We ran PBEsol on NbV4C3 (P63/mmc, no. 194) (at 5 GPa) and found that its volume is 10 Å³/atom. When LiCu2 (P6/mmm, no. 191) is calculated with PET-OMat-S (machine-learned potential), the formation energy is 0.0 eV/atom. We ran WC on an atomically thin sheet of WSSe (+1.2% biaxial strain in its plane) and found that its computed smallest direct gap is 1.647 eV. When rock-salt SrS (Fm-3m) (at 1.5 GPa) is calculated with PBE, the hole mass (harmonic mean over directions) is 0.536 m_e. When Cs3CuO (P63/mmc) (-0.5% uniaxial strain along [1-100]) is calculated with PBE+D3(BJ), the volume is 37 Å³/atom. We ran r2SCAN on ordered Ge0.5Si0.5O2 (Cmmm, no. 65) (+0.8% biaxial strain in the (001) plane) and found that its energy relative to the unstrained cell is 1.327 meV/atom and its mean in-plane stress, positive in tension is 3.857 GPa. When Al4ZrC4 (P-3m1, no. 164) (-2% uniaxial strain along [1-100]) is calculated with PBE, the density of states within about 0.4 eV of the Fermi level is 0.118 states/eV per atom, the energy relative to the unstrained cell is 4.490 meV/atom and the uniaxial stress, positive in tension is -6.085 GPa. When AlB5N6 (P-62m) (-4.5% uniaxial strain along [1-100]) is calculated with PBE+D3(BJ), the mean transverse strain is 0.625 %. We ran PBEsol on TlAuAs2 (P4/mmm, no. 123) and found that its computed band gap is 0.0 eV. We ran PBEsol on Sn3C2Ge (P63mc) and found that its volume is 19 Å³/atom. When ordered Mg0.5Zn0.5Ga0.5Al1.5O4 (R3m, no. 160) (-0.8% biaxial strain in the (0001) plane) is calculated with PBEsol, the lattice constant a is 5.707 Å, the lattice constant c is 14.32 Å, the density is 4.543 g/cm³, the mean distance to the nearest neighbour is 1.923 Å, the shortest distance from O to its first shell of neighbours is 1.909 Å and the longest distance from O to its first shell of neighbours is 1.986 Å. We ran GW (G₀W₀@PBE) on ordered AlP0.25As0.75 (Pmm2, no. 25) (+1% biaxial strain in the (001) plane) and found that its computed smallest direct gap is 1.931 eV.